Crystal  Space group  System  Functional  Remark  Result
RhAl  Pm-3m  free-standing 0.63 nm thick (110) film, 3 atomic layers, with 8 Cl atoms/nm² adsorbed in an ordered layer on the top face  PBEsol on rescaled r²SCAN geometries  this method missed its lab check on elements' work functions  work function (mean of the top and bottom faces) 4.98 eV
Cu  Fm-3m  free-standing 0.51 nm thick (110) film, 4 atomic layers  r2SCAN meta-GGA  this method missed its lab check on elements' work functions  work function 4.43 eV
an adlayer of Cp on Mo(111)  -  1.55 nm² cell  rev-vdW-DF2  at best metastable in rev-vdW-DF2; a forced packing, past saturation  work function (5.8 per nm²) 4.43 eV; mean Bader charge per adsorbate (5.8 per nm²) -0.49 e
TiN  Fm-3m, no. 225  freestanding 1.06 nm (100) film, number of atomic layers N = 5  PBEsol on rescaled r²SCAN geometries  this method missed its lab check on elements' work functions  work function 2.93 eV
pseudomorphic tungsten on niobium (110)  -  1 ML coverage  r²SCAN+rVV10  -  work function 4.84 eV; shortest distance from the first layer to substrate Nb 2.66 Å; Bader charge per atom of the first layer -0.34 e; magnitude of the top layer's Hirshfeld spin moment per atom 0.00 μB; top layer's d-band centre relative to the Fermi level 0.44 eV
CoSi2  Fm-3m, no. 225  freestanding 1.24 nm (100) film, 9-atomic-layer slab, Si termination on both surfaces, ordered F overlayer adsorbed on the upper one at a coverage of 7.1 atoms/nm²  PBEsol on rescaled r²SCAN geometries  this method missed its lab check on elements' work functions  work function (mean of the top and bottom faces) 5.35 eV
Cp adsorbates on Mo5Si3(110) with Si termination  -  A = 1.01 nm²  rev-vdW-DF2  at best metastable in rev-vdW-DF2  work function (6.0 per nm²) 4.20 eV; mean Bader charge per adsorbate (6.0 per nm²) -0.54 e
one Zn atom on a free-standing graphene membrane with a H-terminated nanopore made by removing one six-membered ring, with 6 rim atoms bearing one H each  -  adsorption configuration, supercell of 72 atoms excluding the adatom  r²SCAN+rVV10  -  work function (on the atom's side) 4.22 eV
an adlayer of atomic O on Al-terminated Al3Ti(110)  -  1.4 nm² cell  rev-vdW-DF2  the surface itself rearranges; lies above a mixture of thinner and denser layers in rev-vdW-DF2  work function (8.6 per nm²) 4.85 eV; work function (10.7 per nm²) 4.84 eV
adlayer of atomic Si on Si/Ti-terminated C54-TiSi2(131) (axes a < b < c)  -  A = 1.11 nm²  rev-vdW-DF2  -  work function (17.2 per nm²) 4.57 eV; mean Bader charge per adsorbate (17.2 per nm²) -0.09 e
an adlayer of atomic H on Al-terminated θ-CuAl2(001)  -  1.46 nm² cell  rev-vdW-DF2  the surface itself rearranges  work function (13.7 per nm²) 5.45 eV; mean Bader charge per adsorbate (13.7 per nm²) -0.74 e; work function (16.4 per nm²) 5.30 eV; mean Bader charge per adsorbate (16.4 per nm²) -0.74 e; work function (24.0 per nm²) 5.38 eV; mean Bader charge per adsorbate (24.0 per nm²) -0.75 e
Ir  Fm-3m, no. 225  freestanding 0.95 nm (110) film, number of atomic layers N = 7  RPBE on rescaled r²SCAN geometries  this method missed its lab check on elements' work functions  work function 4.88 eV
CH3O adsorbed on Al/Ir-terminated IrAl(110)  -  A = 1.02 nm²  rev-vdW-DF2  the surface itself rearranges  work function (9.8 per nm²) 3.23 eV; mean Bader charge per adsorbate (9.8 per nm²) -0.80 e; work function (11.7 per nm²) 3.47 eV; mean Bader charge per adsorbate (11.7 per nm²) -0.81 e
CH3* on Si-terminated IrSi(011) (axis setting b < a < c)  -  A = 1.57 nm²  rev-vdW-DF2  -  work function (6.4 per nm²) 4.43 eV; mean Bader charge per adsorbate (6.4 per nm²) -0.54 e; work function (7.6 per nm²) 4.38 eV; mean Bader charge per adsorbate (7.6 per nm²) -0.48 e; work function (8.9 per nm²) 4.30 eV; mean Bader charge per adsorbate (8.9 per nm²) -0.44 e
an adlayer of CO on Ru(10-11)  -  0.93 nm² cell  rev-vdW-DF2  -  work function (9.7 per nm²) 6.85 eV; mean Bader charge per adsorbate (9.7 per nm²) -0.26 e; work function (11.9 per nm²) 6.82 eV; mean Bader charge per adsorbate (11.9 per nm²) -0.21 e; work function (15.1 per nm²) 7.14 eV; mean Bader charge per adsorbate (15.1 per nm²) -0.22 e
cyclopentadienyl on the Rh(111) surface  -  A = 1.57 nm²  rev-vdW-DF2  -  work function (0.6 per nm²) 4.83 eV; mean Bader charge per adsorbate (0.6 per nm²) -0.11 e; work function (1.3 per nm²) 4.38 eV; mean Bader charge per adsorbate (1.3 per nm²) -0.16 e; work function (1.9 per nm²) 4.02 eV; mean Bader charge per adsorbate (1.9 per nm²) -0.20 e
pseudomorphic gold on magnesium (0001)  -  3 atomic layers  r²SCAN+rVV10  -  work function 5.03 eV; shortest distance from the first layer to substrate Mg 2.71 Å; magnitude of the top layer's Hirshfeld spin moment per atom 0.00 μB; top layer's d-band centre relative to the Fermi level -3.39 eV
pseudomorphic vanadium on palladium (111)  -  3 atomic layers  r²SCAN+rVV10  the slab's magnetism may be an artefact  work function 4.27 eV; shortest distance from the first layer to substrate Pd 2.60 Å; Bader charge per atom of the first layer 0.39 e; magnitude of the top layer's Hirshfeld spin moment per atom 1.43 μB; top layer's d-band centre relative to the Fermi level 0.70 eV
pseudomorphic iridium on hafnium (0001)  -  1 ML coverage  r²SCAN+rVV10  the slab's magnetism may be an artefact  work function 4.36 eV; shortest distance from the first layer to substrate Hf 2.58 Å; magnitude of the top layer's Hirshfeld spin moment per atom 0.10 μB; top layer's d-band centre relative to the Fermi level -1.64 eV
clean W(110)  -  inhibitor layer of butyltrihydroxysilane (bound by Si(nBu)(OH)3 → SiC4H11O3* + ½ H2), A = 1.48 nm², θ = 0.7 molecules nm⁻²  r²SCAN+rVV10  -  work function 4.29 eV
SiH3* on Si-terminated tetragonal WSi2(112)  -  A = 1.24 nm²  rev-vdW-DF2  -  work function (2.4 per nm²) 4.69 eV; mean Bader charge per adsorbate (2.4 per nm²) 0.06 e; work function (3.2 per nm²) 4.73 eV; mean Bader charge per adsorbate (3.2 per nm²) 0.06 e; work function (4.0 per nm²) 4.78 eV; mean Bader charge per adsorbate (4.0 per nm²) 0.06 e
layer of NH2 adsorbed on the silicon-terminated (10-11) face of hexagonal-phase MoSi2  -  A = 1.07 nm²  rev-vdW-DF2  -  work function (0.9 per nm²) 4.57 eV; mean Bader charge per adsorbate (0.9 per nm²) -0.68 e; work function (3.7 per nm²) 3.53 eV; mean Bader charge per adsorbate (3.7 per nm²) -0.71 e
atomic Cl adlayer on Si/Ti-terminated Ti5Si3(0001)  -  A = 1.44 nm²  rev-vdW-DF2  the surface itself rearranges; the program warned about an electronic state  work function (9.7 per nm²) 5.70 eV; mean Bader charge per adsorbate (9.7 per nm²) -0.61 e
NiSi  Pnma  free-standing 0.8 nm diameter [010] nanowire, 14 atoms per repeat, as Ni7Si7  RPBE on rescaled r²SCAN geometries  this method missed its lab check on elements' work functions; partly reconstructed from the ideal cut  work function 4.43 eV